Si(100)-(2×1), with one OH and one H on each dimer, and every OH on the same side of the row, surface Si atom (bonded to O and Si, and to F and Cl of the adsorbate; 0.6 Å above the adsorbate-free surface's top heavy atom) beside reacted ClF3 (split into Cl (on Si) and 3 × F (on Si)), coverage 0.85 per nm² by HSE06 ΔSCF on r²SCAN+rVV10 geometries (remark: other products may be lower) => BE(Si 2p3/2) relative to E_vac of the surface prior to adsorption (single-line experimental calibration) 106.92 eV, Si 2p3/2 CLS relative to the substrate component 3.23 eV
clean NiSi(010) (Pnma setting, b the shortest axis), Si atom (bonded to 2 H and N, and to Ni of the surface) of intact adsorbed trisilylamine, coverage 0.89 per nm² by r²SCAN ΔSCF on r²SCAN+rVV10 geometries (remark: its lab check passed, but had no case like this; the thin slab distorts; the surface is metastable, as it has a lower form; partly dissociated, with a bond stretched by over 18%; at best metastable, as a reacted form is lower) => Si 2p3/2 core-level binding energy (CLBE, Fermi-level reference, aligned to one measured peak) 100.62 eV, Si 2p3/2 CLS relative to the substrate component 1.06 eV, Si 2p3/2 initial-state shift vs. the substrate line 0.38 eV, ΔBE_final(Si 2p3/2) vs. substrate peak 0.68 eV
amorphous SiO2 with 4.1 OH per nm², Si atom (in SiH; bonded to H, and to 3 O of the surface) of the adsorbed product of the step O-H* + (O)2SiHCl* → (O)3SiH* + HCl (earlier: SiHCl3 binds at O-H and loses Cl as HCl, then the grafted group loses Cl as HCl to another O-H), coverage 0.69 per nm² by r²SCAN ΔSCF on r²SCAN+rVV10 geometries (remark: its lab check passed, but had no case like this; one small patch, and a learned potential made the glass; the surface is metastable, as it has a lower form; the product may have lower forms) => BE(Si 2p3/2) relative to E_vac of the surface prior to adsorption (single-line experimental calibration) 108.73 eV, Si 2p3/2 CLS relative to the substrate component -0.13 eV, Si 2p3/2 initial-state shift vs. the substrate line -0.30 eV, ΔBE_final(Si 2p3/2) vs. substrate peak 0.17 eV
adsorbate-free (100) surface of Si0.5Ge0.5 with p(2×2)-ordered tilted dimers, surface Si atom (bonded to 3 Ge, and to S of the adsorbate; 0.5 Å below the adsorbate-free surface's top heavy atom) beside reacted H2S (split into SH (on Si) and H (on Ge)), coverage 0.82 per nm² by HSE06 ΔSCF on r²SCAN+rVV10 geometries (remark: its lab check passed, but had no case like this; one random arrangement of the alloy; other products may be lower) => BE(Si 2p3/2) relative to E_vac of the surface prior to adsorption (single-line experimental calibration) 104.69 eV, Si 2p3/2 CLS relative to the substrate component 0.47 eV